With DFT-r2SCAN, we obtain for CsTlIn2I4 (P2/m, No. 10) (-0.5% [010] uniaxial strain) a mean electronic relative permittivity of 4.726 and a long-wavelength refractive index (mean over directions) of 2.174.
Calculations on Mg2AgInSe4 (I-42m, No. 121) (external pressure of 1 GPa) with DFT-PBEsol (remark: doubtful) yield a mean electronic relative permittivity of 6.688 and a long-wavelength refractive index (mean over directions) of 2.586.